According to DD-r2SCAN + one-dimensional multiphonon theory with HSE06 coupling, indium substituting for hafnium in polar orthorhombic HfO2 in No. 29 (net spin 1 μB at charge 0 and 0 μB at charge -1) (remark: the same atoms are lower as another defect; from an extrapolated curve; near or past the s-wave limit, so it only shows fast capture; such values missed their lab check badly, and real capture can be far faster) has a hole trapping cross-section at 300 K, direct multiphonon mechanism, trap charge -1 before capture of 3.8e-13 cm². According to HSE06 ΔSCF on r2SCAN+rVV10 geometries, a Bi atom (in C6H18BiClSbSi2; bonded to Cl and Sb, and to O of the surface) of the adsorbed product of the step O-BiCl2* + Sb(SiMe3)3 → O-BiCl(Sb(SiMe3)2)* + SiMe3Cl (earlier: BiCl3 binds at O-H and loses Cl as HCl) on hydroxylated α-cristobalite SiO2(101) (single silanols, 4.9 OH/nm²) (coverage 0.61 per nm²) (remark: not checked against measurements; the product may have lower forms; less sure, as electrons probably drifted into a level that the hole pulls down) has a Bi 4f7/2 CLS relative to Bi coordinated to 3 Cl in an isolated BiCl3 molecule of -2.20 eV.